Simulation summary

When an In atom (bonded to 5 O; 3.39 Å from the defect) at an O vacancy holding one H (charge +1; as H on metal; the missing O was bonded to 3 In; nearest metals In at 2.0 Å, In at 2.3 Å, In at 2.3 Å, Zn at 3.0 Å and In at 3.4 Å) in amorphous In-Zn oxide (In:Zn = 5:1) is calculated with r2SCAN meta-GGA (remark: such values missed their lab check, which had only other elements; a learned potential made the glass), the C_Q (e²qQ/h) of ¹¹⁵In is -128 MHz and the η<sub>Q</sub> is 0.76.